Simulation summary

Q: What does DFT-HSE06 give for Nb2Sn3 [Cmce]?
A: The electronic DOS in a window of about ±0.4 eV centered on the Fermi energy is 0.442 states/eV per atom.

Task: estimate the DFT-PBEsol result for Pt_Al in Cr3Si-type Nb3Al (6.25% Pt).
Answer: electronic DOS in a window of about ±0.4 eV centered on the Fermi energy 1.184 states/eV per atom